Simulation summary

- Y3Co13B2 (space group P6/mmm): r²SCAN nearest neighbours (Co–B) 2.05 Å, nearest neighbours (Co–Co) 2.38 Å, nearest neighbours (Y–B) 2.89 Å, nearest neighbours (Y–Co) 2.89 Å
- C12H12N4S2 (space group P-1): r2SCAN+rVV10 theoretical band gap 2.09 eV
- Cu2Ag (space group I4/mmm): r²SCAN mean interband ε2 from 800 to 2500 nm 7.3
- AgSCN (silver sulfocyanide) (space group C2/c): r2SCAN + spin-orbit coupling valence spin splitting 0.00 meV, valence spin splitting coefficient α 0.00 eV Å, conduction spin splitting 0.00 meV, conduction spin splitting coefficient α 0.00 eV Å
- CuNi4 (space group Immm): r²SCAN interband ε2 (0.5 eV) 95, interband ε2 (0.75 eV) 62, interband ε2 (1 eV) 37, interband ε2 (1.25 eV) 31, interband ε2 (1.5 eV) 25, interband ε2 (2 eV) 19
- Co(C2H8N2)(C2O4) (space group P-1): r2SCAN+rVV10 energy above hull 104 meV/atom, cohesive energy 4.59 eV/atom, density 2.16 g/cm³
- Cl5RbTl2V (space group Immm): r2SCAN+U+rVV10 sizes of spin moments (with spin-orbit coupling, V) 2.43 μB
- MgP6Zr5 (space group C2/m): r²SCAN shear modulus 77.3 GPa, Young's modulus 193 GPa, Poisson ratio 0.25, density 4.96 g/cm³, hydrostatic bulk modulus 128 GPa, universal anisotropy index 0.92
- Zn(O2)F2 (space group P2/c): r2SCAN+rVV10 mean Bader charge (Zn) 1.50 e, mean Bader charge (O) 0.00 e, mean Bader charge (F) -0.75 e
- Cr6W7 (space group R-3m): r²SCAN theoretical band gap with spin-orbit coupling 0.00 eV
- Rb2ReBr5F (space group I4mm): r2SCAN+rVV10 electrons per atom (filled shells, Rb 4p) 6.0, band centre from the valence band top (filled shells, Rb 4p) -10.14 eV, electrons per atom (filled shells, Re 5d) 5.0, band centre from the valence band top (filled shells, Re 5d) -2.98 eV, electrons per atom (filled shells, Br 4p) 5.4, band centre from the valence band top (filled shells, Br 4p) -2.46 eV
- C10H16N6O4S (space group P-1): r2SCAN+rVV10 volume 8.8 Å³ per atom
- As4CaCo3Rh3 (space group P-6m2): r²SCAN mean Bader basin volume (Ca) 12.1 Å³, mean Bader basin volume (Co) 11.7 Å³, mean Bader basin volume (Rh) 15.7 Å³, mean Bader basin volume (As) 16.4 Å³
- CeMgPt (space group P-62m): r²SCAN wavelength (dip in reflectance) 400 nm, reflectance (dip in reflectance) 36 %
- CCs2I18Zr7 (space group R-3): r2SCAN shifted to the HSE06 gap + spin-orbit coupling theoretical onset above band gap 0.08 eV, onset of direct absorption at 10 per μm 1.47 eV, direct absorption at 589 nm 0.61 per μm, efficiency of an ideal solar cell 0.5 μm thick by direct absorption 4.3 %
- GeYZn (space group P-6m2): r²SCAN daylight through a 10 nm film 25 %, width of hyperbolic range 0.00 eV, mean interband ε2 from 800 to 2500 nm 6.2